Task: estimate the DFT-PBE result for TmHg (space group Pm-3m) (remark: 4f levels left out).
Answer: calculated bandgap energy 0.0 eV

Q: What does DFT (r2SCAN) give for YGeTe (space group P4/nmm)?
A: The calculated bandgap energy is 0.0 eV.

Q: What does hybrid DFT (HSE06) give for NaCuC2O4 (space group P-1)?
A: The calculated bandgap energy is 3.6 eV.

Task: estimate the hybrid DFT (HSE06) result for K2HgF2 (space group P4/nmm).
Answer: calculated bandgap energy 1.8 eV

Task: estimate the hybrid DFT (HSE06) result for silica (SiO2) (space group P3121).
Answer: calculated bandgap energy 7.6 eV
As measured, SiO2 (phase not stated) has a band gap of 9.0 eV (indirect).

Q: What does hybrid DFT (HSE06) give for TlInCl2 (space group P21)?
A: The calculated bandgap energy is 2.5 eV.

Q: What does r²SCAN+rVV10 give for V5F12 (space group P-1)?
A: The calculated bandgap energy is 0.0 eV.

Task: estimate the hybrid DFT (HSE06) result for TlYZrS6 (space group Imm2).
Answer: calculated bandgap energy 1.7 eV